With r2SCAN, we obtain for the (100) face of AuIn₂Ni₂ (P4/mbm) (10.3 Å film) a surface energy of 1.44 J/m2.

With HSE06, we obtain for the (112̄0) face of NSSc₂ (P6₃/mmc) (6.6 Å film) a computed band gap of 0.00 eV.